| Crystal | Case | Method | Remark | Initial-state Ga 1s binding energy relative to the average for gallium in the defect-free film [eV] | Ga 1s binding energy shift in the initial-state approximation, relative to the same atom without the defect [eV] |
|---|---|---|---|---|---|
| amorphous In-Ga-Zn-O (In:Ga:Zn = 3:2:1) | Ga atom (bonded to 5 O; 2.84 Å from the defect) at interstitial H (charge -1; as H on metal; nearest metals Ga at 1.7 Å, Ga at 1.9 Å, Ga at 2.8 Å, Ga at 2.9 Å and In at 3.3 Å) | r2SCAN | not checked against measurements; a learned potential made the glass; usually not the lowest form at this charge; without the cell's charged background, about 0.2 eV higher per unit of positive charge; with the core hole its sign may differ | -0.13 | -0.02 |
| amorphous In-Ga oxide (In:Ga = 1:5) | Ga atom (bonded to 4 O; 3.17 Å from the defect) at interstitial H (charge -1; as H on metal; nearest metals Ga at 1.7 Å, Ga at 1.8 Å, Ga at 2.7 Å, Ga at 3.2 Å and Ga at 3.2 Å) | r2SCAN | not checked against measurements; a learned potential made the glass; usually not the lowest form at this charge; without the cell's charged background, about 0.2 eV higher per unit of positive charge; with the core hole its sign may differ | 0.03 | -0.16 |
| amorphous In-Ga-Zn oxide (In:Ga:Zn = 1:4:1) | Ga atom (bonded to 5 O; 3.41 Å from the defect) at interstitial H (charge -1; as H on metal; nearest metals Zn at 1.6 Å, Ga at 1.8 Å, Ga at 2.4 Å, Ga at 2.8 Å and Ga at 2.9 Å) | r2SCAN | not checked against measurements; a learned potential made the glass; usually not the lowest form at this charge; includes a lasting rearrangement of the glass; without the cell's charged background, about 0.2 eV higher per unit of positive charge; with the core hole its sign may differ | 0.14 | 0.08 |
| InGaZnO4 in a low-density amorphous state at 5.53 g/cm³ | Ga atom (bonded to 4 O; 3.41 Å from the defect) at an O vacancy holding two H (charge 0; as two H on metals; the missing O was bonded to 3 In and 1 Ga; nearest metals Ga at 1.9 Å, In at 2.3 Å, In at 2.4 Å, In at 2.8 Å and Zn at 3.3 Å) | r2SCAN | not checked against measurements; a learned potential made the glass; includes a lasting rearrangement of the glass; with the core hole its sign may differ | 0.30 | -0.02 |